| crystal | symmetry | system | theory | remark | result |
|---|---|---|---|---|---|
| NbC | F-43m | (110) surface, 8.6 Å film | DFT-PBE | - | mean distance to the closest neighbouring atom 2.043 Å; distance between the top and bottom atomic planes of the slab 6.872 Å; minimum interatomic distance 2.017 Å |
| (101̄1) hcp Fe surface | P6₃/mmc | 9.3 Å slab | DFT-PBE | doubtful | mean distance to the closest neighbouring atom 2.353 Å; distance between the top and bottom atomic planes of the slab 7.604 Å; minimum interatomic distance 2.298 Å |
| (112̄0) SnGe₄C surface | P3m1 | 3.9 Å slab | DFT-PBE | - | mean distance to the closest neighbouring atom 2.245 Å; distance between the top and bottom atomic planes of the slab 3.191 Å; minimum interatomic distance 1.933 Å |
| (100) BiPO₄ surface | Cmcm | 10.5 Å slab | DFT-r2SCAN | - | mean distance to the closest neighbouring atom 1.673 Å; distance between the top and bottom atomic planes of the slab 9.319 Å; minimum interatomic distance 1.518 Å |
| ZrSeS₂ | Pm | 2D slab, layer number N = 1 | r2SCAN+D3(BJ) | - | mean distance to the closest neighbouring atom 2.390 Å; distance between the outermost atomic planes 6.191 Å; lattice parameter a 3.679 Å; unit cell dimension b 5.249 Å |
| (010) MgSnO₂ surface | P2₁/m | 3.5 Å slab | DFT-PBEsol | - | mean distance to the closest neighbouring atom 2.003 Å; distance between the top and bottom atomic planes of the slab 1.822 Å; minimum interatomic distance 1.960 Å |
| SrSnMoO6 | P312 | (11-20) surface, 5.3 Å film | DFT-PBEsol | - | mean distance to the closest neighbouring atom 1.918 Å; distance between the top and bottom atomic planes of the slab 6.213 Å; minimum interatomic distance 1.685 Å |
| (001) scheelite-type PbWO₄ surface | - | 8.9 Å slab | DFT-PBEsol | - | mean distance to the closest neighbouring atom 1.920 Å; distance between the top and bottom atomic planes of the slab 7.726 Å; minimum interatomic distance 1.766 Å |
| rhombohedral Bi₂Se₃ | R3̄m | 2D slab, number of layers: 2 | PBE+D3(BJ) | - | mean distance to the closest neighbouring atom 2.903 Å; distance between the outermost atomic planes 16.52 Å; mean layer spacing 9.506 Å |
| MoFeAl6 | C2/m | (010) surface, 5.5 Å film | DFT-PBEsol | doubtful | mean distance to the closest neighbouring atom 2.583 Å; distance between the top and bottom atomic planes of the slab 3.978 Å; minimum interatomic distance 2.427 Å |
| MnNi2 | - | (110) film, about 8 Å thick, with Li for the outermost Ni | DFT-PBE | - | mean distance to the closest neighbouring atom 2.466 Å; distance between the outermost atomic planes 5.780 Å; substituent–host NN distance in the slab 2.537 Å |
| HfPt₃S₃Se₅ | Pm | 2D slab, number of layers: 2 | r2SCAN+D3(BJ) | - | mean distance to the closest neighbouring atom 2.460 Å; distance between the outermost atomic planes 8.829 Å; mean layer spacing 5.736 Å |
| B2 ScAg | Pm-3m | (110) surface, 12.2 Å film | DFT-PBE | - | mean distance to the closest neighbouring atom 2.913 Å; distance between the top and bottom atomic planes of the slab 9.656 Å; minimum interatomic distance 2.863 Å |
| (100) ZrGe₂SiO₈ surface | Cmmm | 9.3 Å slab | DFT-r2SCAN | - | mean distance to the closest neighbouring atom 1.830 Å; distance between the top and bottom atomic planes of the slab 8.600 Å; minimum interatomic distance 1.688 Å |
| GeZrO4 | P21/m | (010) surface, 7.4 Å film | DFT-PBE | - | mean distance to the closest neighbouring atom 1.860 Å; distance between the top and bottom atomic planes of the slab 6.193 Å; minimum interatomic distance 1.789 Å |
| (112̄0) α-Bi surface | - | 4.6 Å slab | DFT-PBE | - | mean distance to the closest neighbouring atom 3.071 Å; distance between the top and bottom atomic planes of the slab 1.923 Å; minimum interatomic distance 3.071 Å |